Simulation summary

| Formula | Functional | Ir–O distance in the transition state, breaking bond [Å] | Magnitude of the imaginary frequency at the transition state in the rigid-slab approximation [cm-1] | Total net Bader charge of the adsorbed species in the TS geometry [e] | ZPE correction to the forward barrier [eV] |
|---|---|---|---|---|---|
| the reaction Ir(CH3C(O)CC(CH3)O)* → Ir* + CH3C(O)CC(CH3)O* on Ir(111) | rev-vdW-DF2 | 2.68 | 91 | -0.50 | -0.02 |